First-principles data

orthorhombic FeOF [Pnma] by r²SCAN+U -> volume 11.5 Å³/atom
rhombohedral Hf$_8$In$_4$N$_5$ [R$\bar{3}$m] by DFT (r2SCAN) -> shear modulus 89 GPa, Young's modulus 225 GPa
triclinic Ni$_{16}$Si$_8$C [P$\bar{1}$], ISPIN = 1 by DFT (r2SCAN) -> density 7.38 g/cm³, cohesive energy 5.17 eV/atom, states at Fermi level 0.456 per eV per atom
tetragonal Ge$_2$SiO$_6$ [P4$_2$/mnm] by hybrid DFT (HSE06) -> computed band gap 4.82 eV
monoclinic Cu$_6$Sn$_5$(11$\bar{2}$) [C2/c] by RPBE -> surface energy 0.64 J/m2
hexagonal Ca$_2$PtAuC$_8$ [P$\bar{6}$m2] by DFT (r2SCAN) -> formation energy -0.22 eV/atom
tetragonal Zr$_2$N$_2$Po [P4$_2$/nmc] by r²SCANh -> volume 20.2 Å³/atom
orthorhombic Ni$_2$RhSi$_6$ [Immm], temperature: 1200 by PET-MAD, by classical dynamics at 300 K -> linear thermal expansion at 300 K in dynamics under a universal potential 11.6 10⁻⁶/K